Calculations on the reaction Si-H + NH3 → Si-NH2 + H2 of one molecule with one Si-H bond in hydrogenated amorphous silicon carbonitride (SiCN:H) with 21% H (modelled as Si46N32C26H28) (at one 1.49 Å bond picked as typical, with the attacked Si bonded to 1 H, 1 N and 2 C, and the leaving H to 1 Si) with PBE0-D3(BJ) on r²SCAN+rVV10 geometries (remark: not checked against measurements; the glass is a bond-switching model; other bonds change too; this glass's gap and easiest reactions may be those of defects) yield an energy of the molecule beside the bond before it reacts (relative to the free gas and the empty glass) of 0.08 eV.

With rev-vdW-DF2 on r²SCAN+rVV10 geometries, we obtain for the reaction Si-O + HF → Si-F + H-O of one molecule with one Si-O bond in amorphous Si40O40N18C10H14 cell representing SiOCN with 11 at.% H (single site chosen for low product energy, bond length: 1.64 Å, attacked Si coordination: 3 O + 1 C, leaving O coordination: 2 Si, bond angle at that O: 144°) (remark: not checked against measurements; the glass is a bond-switching model) an energy of the molecule beside the bond before it reacts (relative to the free gas and the empty glass) of 0.50 eV.

Calculations on the reaction Si-C + H2 → Si-H + H-C of one molecule with one Si-C bond in a-SiCN:H with 39 at.% H (modeled as Si36N22C28H54) (one bond chosen for a low TS, 1.95 Å long, coordination 2 N + 2 C at the attacked Si and 1 H + 3 Si at the leaving C, angles to the bond at that C 85°, 108°, 122°) with r²SCAN on r²SCAN+rVV10 geometries (remark: not checked against measurements; the glass is a bond-switching model) yield an energy of the molecule beside the bond before it reacts (relative to the free gas and the empty glass) of -0.05 eV.

Calculations on the reaction Hf-N + H2O → Hf-OH + H-N of one molecule with one Hf-N bond in amorphous Hf2Si2O5N2 (at one 2.08 Å bond picked for a low transition state and for a low product, with the attacked Hf bonded to 3 N and 2 O, and the leaving N to 1 Si and 2 Hf at angles of 97° and 117° to the bond) with rev-vdW-DF2 on r²SCAN+rVV10 geometries (remark: not checked against measurements; a learned potential made the glass; other bonds change too; the search is unsure in glasses with a metal) yield an energy of the molecule beside the bond before it reacts (relative to the free gas and the empty glass) of -0.68 eV.

Calculations on the reaction Si-N + HF → Si-F + H-N of one molecule with one Si-N bond in Si4O5N2 in the amorphous state (at one Si–N–Si linkage of 142°, 1.62 Å breaking bond selected for a low-energy saddle point, target Si bonded to 3 N and 1 O, leaving N to 2 Si) with rev-vdW-DF2 on r²SCAN+rVV10 geometries (remark: not checked against measurements; a learned potential made the glass) yield an energy of the molecule beside the bond before it reacts (relative to the free gas and the empty glass) of -0.48 eV.

With rev-vdW-DF2 on r²SCAN+rVV10 geometries, we obtain for the reaction Si-H + H2 → Si-H + H2 of one molecule with one Si-H bond in hydrogenated amorphous silicon nitride (SiN:H) with 20% H (modelled as Si44N62H26) (at one 1.47 Å bond picked as typical, with the attacked Si bonded to 1 H and 3 N, and the leaving H to 1 Si) (remark: not checked against measurements; the glass is a bond-switching model) an energy of the molecule beside the bond before it reacts (relative to the free gas and the empty glass) of -0.02 eV.

Calculations on the reaction Si-Si + H2O → Si-OH + H-Si of one molecule with one Si-Si bond in amorphous Si44O66 cell representing SiOₓ at x = 1.5 (reaction at one typical bond 2.31 Å long, with 1 O and 3 Si around the attacked silicon and 3 O and 1 Si around the outgoing one, whose remaining bonds lie 105°, 111° and 116° from the reacting bond) with r²SCAN+rVV10 (remark: not checked against measurements; the glass is a bond-switching model) yield an energy of the molecule beside the bond before it reacts (relative to the free gas and the empty glass) of -0.64 eV.

Calculations on the reaction B-O + HF → B-F + H-O of one molecule with one B-O bond in Si28B6P4O75 glass (a borophosphosilicate with Si, B and P in the atomic proportions 14:3:2) (at a representative 1.36 Å B–O bond, attacked B coordinated by 3 O, leaving O by 1 B and 1 Si, B–O–Si angle 127°) with r²SCAN on r²SCAN+rVV10 geometries (remark: not checked against measurements; the glass is a bond-switching model) yield an energy of the molecule beside the bond before it reacts (relative to the free gas and the empty glass) of -0.58 eV.

Calculations on the reaction Si-O + H2 → Si-H + H-O of one molecule with one Si-O bond in PSG with a cation fraction P/(P + Si) of 1/9 (model Si32P4O74) (scission of a representative 1.63 Å bond, with 4 O around the attacked silicon and 2 Si subtending 130° at the leaving oxygen) with r²SCAN on r²SCAN+rVV10 geometries (remark: not checked against measurements; the glass is a bond-switching model) yield an energy of the molecule beside the bond before it reacts (relative to the free gas and the empty glass) of -0.03 eV.

With r²SCAN+rVV10, we obtain for the reaction Si-O + H2O → Si-OH + H-O of one molecule with one Si-O bond in ZrSiO4 in the amorphous state (at a representative 1.64 Å Si–O bond, with the attacked Si coordinated by 4 O, and the leaving O by 1 Si and 2 Zr at 113° and 132° to that bond) (remark: not checked against measurements; a learned potential made the glass; other bonds change too; the search is unsure in glasses with a metal) an energy of the molecule beside the bond before it reacts (relative to the free gas and the empty glass) of -1.01 eV.

With r²SCAN+rVV10, we obtain for the reaction Si-F + HCl → Si-Cl + HF of one molecule with one Si-F bond in fluorinated silica glass (SiOF) at 7 at.% F (simulated as Si36F8O68) (one 1.58 Å bond chosen for a low-energy saddle point, first shell of the attacked Si: F at 1.58 Å and O at 1.61, 1.61 and 1.61 Å, first shell of the leaving F: 1 Si) (remark: not checked against measurements; the glass is a bond-switching model) an energy of the molecule beside the bond before it reacts (relative to the free gas and the empty glass) of -0.41 eV.

Calculations on the reaction B-N + HF → B-F + H-N of one molecule with one B-N bond in amorphous Si28B24N54C8H10 cell representing SiBCN with 8 at.% H (attack on B bonded to 3 N, cleaving one typical 1.43 Å bond to N that links 3 B, at 111° and 123° to that bond) with r²SCAN+rVV10 (remark: not checked against measurements; the glass is a bond-switching model; this glass's gap and easiest reactions may be those of defects) yield an energy of the molecule beside the bond before it reacts (relative to the free gas and the empty glass) of -0.88 eV.

With rev-vdW-DF2 on r²SCAN+rVV10 geometries, we obtain for the reaction Si-H + H2O → Si-OH + H2 of one molecule with one Si-H bond in amorphous H12Si108 (a-Si:H, 10 at.% H) (at one 1.49 Å bond picked as typical, with the attacked Si bonded to H at 1.49, H at 1.49, Si at 2.34 and Si at 2.36 Å, and the leaving H to 1 Si) (remark: not checked against measurements; a learned potential made the glass; some cells of the glass have a lower form) an energy of the molecule beside the bond before it reacts (relative to the free gas and the empty glass) of 0.52 eV.

With r²SCAN on r²SCAN+rVV10 geometries, we obtain for the reaction Si-CH3 + NH3 → Si-NH2 + CH4 of one molecule with one Si-CH3 bond in organosilicate glass (SiCOH) with CH3/Si = 1/3 (Si30C10O55H30 model) (scissile bond of 1.83 Å chosen to give a low-energy product, attacked Si center bearing 3 O and 1 C, departing C bearing 3 H and 1 Si, angled 109°, 112° and 113° from that bond) (remark: not checked against measurements; the glass is a bond-switching model) an energy of the molecule beside the bond before it reacts (relative to the free gas and the empty glass) of 0.20 eV.

Calculations on the reaction Mg-O + HF → Mg-F + H-O of one molecule with one Mg-O bond in MgSiO3 in the amorphous state (at one 3.05 Å bond picked as typical, with the attacked Mg bonded to 5 O, and the leaving O to 2 Si at angles of 77° and 149° to the bond) with r²SCAN+rVV10 (remark: not checked against measurements; a learned potential made the glass; other bonds change too; the search is unsure in glasses with a metal; counted from a lower form of the glass) yield an energy of the molecule beside the bond before it reacts (relative to the free gas and the empty glass) of -0.67 eV.

With r²SCAN on r²SCAN+rVV10 geometries, we obtain for the reaction Si-O + HF → Si-F + H-O of one molecule with one Si-O bond in methylated silica glass (SiCOH) with three Si atoms for every two methyl groups (simulation cell Si27C18O45H54) (one bond chosen as representative, 1.63 Å long, coordination 3 O + 1 C at the attacked Si and 2 Si at the leaving O, angle at that O 145°) (remark: not checked against measurements; the glass is a bond-switching model) an energy of the molecule beside the bond before it reacts (relative to the free gas and the empty glass) of -0.29 eV.

With r²SCAN on r²SCAN+rVV10 geometries, we obtain for the reaction Si-O + HF → Si-F + H-O of one molecule with one Si-O bond in amorphous Si-O-C network in which 9% of the atoms are C and none are H (model stoichiometry Si42C10O64) (scission of a representative 1.61 Å bond, with 4 O around the attacked silicon and 2 Si subtending 122° at the leaving oxygen) (remark: not checked against measurements; the glass is a bond-switching model) an energy of the molecule beside the bond before it reacts (relative to the free gas and the empty glass) of -0.32 eV.

With r²SCAN on r²SCAN+rVV10 geometries, we obtain for the reaction Ge-S + H2O → Ge-OH + H-S of one molecule with one Ge-S bond in amorphous GeS2 (at one 2.23 Å bond picked as typical, with the attacked Ge bonded to 4 S, and the leaving S to 2 Ge at an angle of 109° to the bond) (remark: not checked against measurements; a learned potential made the glass; other bonds change too) an energy of the molecule beside the bond before it reacts (relative to the free gas and the empty glass) of -0.08 eV.

With rev-vdW-DF2 on r²SCAN+rVV10 geometries, we obtain for the reaction Si-O + H2O → Si-OH + H-O of one molecule with one Si-O bond in densified non-crystalline SiO2 (scission of a representative 1.63 Å bond, with 4 O around the attacked silicon and 2 Si subtending 131° at the leaving oxygen) (remark: not checked against measurements; the glass is a bond-switching model; other bonds change too) an energy of the molecule beside the bond before it reacts (relative to the free gas and the empty glass) of -0.04 eV.

Calculations on the reaction Al-O + HF → Al-F + H-O of one molecule with one Al-O bond in amorphous Al2SiO5 (at one 1.8 Å bond picked as typical, with the attacked Al bonded to 4 O, and the leaving O to 1 Si and 2 Al at angles of 92° and 138° to the bond) with PBE0-D3(BJ) on r²SCAN+rVV10 geometries (remark: not checked against measurements; a learned potential made the glass; other bonds change too; the search is unsure in glasses with a metal) yield an energy of the molecule beside the bond before it reacts (relative to the free gas and the empty glass) of 0.75 eV.

With r²SCAN+rVV10, we obtain for the reaction Al-O + H2O → Al-OH + H-O of one molecule with one Al-O bond in Al3O3N in the amorphous state (attack on Al bonded to 4 O and 1 N, at one 1.85 Å bond chosen for a low-energy TS, the leaving O linking 3 Al with angles of 132° and 139° to that bond) (remark: not checked against measurements; a learned potential made the glass; other bonds change too; the search is unsure in glasses with a metal) an energy of the molecule beside the bond before it reacts (relative to the free gas and the empty glass) of -0.17 eV.

Calculations on the reaction Si-CH3 + NH3 → Si-NH2 + CH4 of one molecule with one Si-CH3 bond in methyl-terminated OSG (SiCOH) with Me/Si = 1.0 (Si22C22O33H66 cell) (one bond chosen for a low TS, 1.84 Å long, coordination 3 O + 1 C at the attacked Si and 3 H + 1 Si at the leaving C, angles to the bond at that C 111°, 111°, 112°) with rev-vdW-DF2 on r²SCAN+rVV10 geometries (remark: not checked against measurements; the glass is a bond-switching model) yield an energy of the molecule beside the bond before it reacts (relative to the free gas and the empty glass) of -0.25 eV.

With r²SCAN+rVV10, we obtain for the reaction Ge-O + H2 → Ge-H + H-O of one molecule with one Ge-O bond in amorphous GeO2 (at one 1.76 Å bond picked as typical, with the attacked Ge bonded to 4 O, and the leaving O to 2 Ge at an angle of 126° to the bond) (remark: not checked against measurements; a learned potential made the glass) an energy of the molecule beside the bond before it reacts (relative to the free gas and the empty glass) of -0.08 eV.

Calculations on the reaction Si-O + H2 → Si-H + H-O of one molecule with one Si-O bond in organosilicate glass (SiCOH) with 25% of its bridges as Si-CH2-Si (Si32C16O48H32 model) (at one Si–O–Si linkage of 127°, 1.63 Å breaking bond selected for a low-energy saddle point, target Si bonded to 3 O and 1 C, leaving O to 2 Si) with r²SCAN on r²SCAN+rVV10 geometries (remark: not checked against measurements; the glass is a bond-switching model) yield an energy of the molecule beside the bond before it reacts (relative to the free gas and the empty glass) of 0.02 eV.